Task: estimate the HISS result for Ta₂V₃Al in R-3m.
Answer: theoretical E_gap 0.00 eV

Q: What does HSE06 give for Pt₅AlSi in P4/mmm?
A: The bulk modulus K is 239 GPa.

Q: What does N12 give for BiSbNb₂O₈ in P-1?
A: The orientationally averaged electronic relative permittivity ε_r,∞ is 5.705 and the n_avg (long-wavelength limit, mean over directions) is 2.388.

Task: estimate the vdW-DF result for ordered Zr₀.₅Ti₀.₅Ni₃ in Cmmm.
Answer: volume 12.9 Å^3/atom

Q: What does GFN1-xTB (tight binding) give for ordered AlSb₀.₂₅P₀.₇₅ in P2₁ (remark: without LO-TO splitting)?
A: The highest Γ-point phonon frequency is 422 1/cm.

Task: estimate the r2SCAN result for Nb₅Cr in Cmmm.
Answer: density ρ 8.427 g/cm^3, average distance from each atom to its closest neighbor 2.689 Å, lattice constant a 4.704 Å, lattice constant b 13.35 Å, unit-cell edge length c 3.241 Å and mean bond length between the Cr site and its 8 nearest neighbours 2.747 Å

Task: estimate the LDA result for Hf2ZrTe3S2Se in Cm (remark: doubtful: it includes the strain energy of another functional's geometry).
Answer: mixing enthalpy with respect to Cm Hf₂ZrS₅Se and Cm Hf₂ZrTe₅Se 8.440 meV atom⁻¹

Task: estimate the r2SCAN result for NaCsTe in F-43m.
Answer: formation energy from the elements -1.02 eV/atom

Task: estimate the PBEsol result for RbKLi2Te2 in P4mm.
Answer: volume 30.2 Å^3/atom

Task: estimate the r2SCAN result for K₂GeH₆ in P-3m1.
Answer: formation energy from the elements -0.07 eV/atom

Task: estimate the PBEsol result for YRhSe in F-43m.
Answer: Voigt–Reuss–Hill shear modulus 38.55 GPa, isotropic Young's modulus in the Voigt–Reuss–Hill (VRH) scheme 103.7 GPa, C11 162.2 GPa, C12 86.01 GPa, C44 38.86 GPa and ν_H 0.345

Task: estimate the SevenNet-l3i5 (machine-learned potential) result for Ir₃Ga in P4/mmm.
Answer: C44 62.37 GPa, ν_H 0.383, longitudinal acoustic velocity (polycrystalline average) 4.441 km/s, polycrystalline transverse sound velocity 1.934 km/s and Debye temperature derived from elastic moduli 265.9 K

Task: estimate the PET-OMAD-S (machine-learned potential) result for MgAg₂Sn in P4/mmm (remark: without LO-TO splitting).
Answer: highest Γ-point phonon frequency 226 1/cm

Task: estimate the PBEsol result for Pb₂Ge₃ in Imma.
Answer: volume 29.7 Å^3/atom

Q: What does PBEsol give for MoN₂ in Fd-3m?
A: The lowest Γ-point phonon frequency excluding acoustic modes (imaginary reported as negative) is 70.04 1/cm.

Q: What does HSE06 give for ordered Cd₀.₅Zn₀.₅GeBi₂ in I-4?
A: The volume is 33.2 Å^3/atom.